When AgInS2 (I-42d) is measured, the band gap is 1.9 eV (chalcopyrite, direct, at unspecified low temperature, electroreflectance). r2SCAN+rVV10 predicts that chalcopyrite AIS [I-42d] has a calculated widest gap near the Fermi level of 0.784 eV and a calculated gap between filled and empty levels of 0.784 eV.
HSE06+D3 predicts that a 2D slab of InSiTe3 [P-31m] (2-layer-thick film) has a cleavage energy of 0.21 J/m2.
PET-OMat-S (machine-learned potential) predicts that neutral v_Ni (site 1 of 3) in Pt6PdNi8 [C2/m] (supercell size: 30 atoms, reference: pure elements) has a formation energy of 1.25 eV.
r2SCAN predicts that the (100) surface of Mn3Ga2Al2 [C2/m] (film 12.1 angstroms in thickness) has a density of states within about 0.2 eV of the Fermi level of 0.569 states/eV per atom, a spin polarisation near the Fermi level of -33.21 % and a largest spin moment on one atom of 3.727 μB.
rMS-RPBEl gives Ir_Zr in zirconium monosulfide [P4/nmm] (1/16 substitution) (remark: doubtful: the cells may differ in a second way, such as a distortion that only some of them made, so their differences needn't come from the stated change) a density of states within about 0.4 eV of the Fermi level of 0.498 states/eV per atom.
PBEsol predicts that MgCu3O4 [Pm-3m] (remark: doubtful: the cell and its end members may not have kept one structure) has an energy of mixing from MgO and CuO in the Fm-3m structure of -23.88 meV/atom.
PBEsol predicts that Hf_Sr in SrAgCu2Sb2 [P-3m1] (1/4 substitution) has a density of states within about 0.4 eV of the Fermi level of 0.288 states/eV per atom.
rev-vdW-DF2 gives a 2D slab of Sc2BiSbTe6 [Pm] (1-layer) a calculated band gap of 1.15 eV.
HSE12 predicts that neutral v_Rh (next to 8 Rh and 4 Sn) in WRh6Sn [P4/mmm] (32-atom supercell) has a density of states within about 0.4 eV of the Fermi level of 0.320 states/eV per atom.
HISS gives Cu_Ag in Y2RuAgC [P4/mmm] (1/6 substitution) a density of states within about 0.4 eV of the Fermi level of 0.363 states/eV per atom.
r2SCAN+D3(BJ)-ATM gives VH4O2Cl2 [C2/m] (remark: not the ground state) a calculated widest gap near the Fermi level of 2.090 eV and a calculated gap between filled and empty levels of 2.090 eV.
r2SCAN+rVV10+SOC predicts that the (001) surface of BaPtGa [P213] (10.2 Å film) (remark: doubtful: it includes the strain energy of another functional's geometry) has a surface energy of 0.95 J/m2.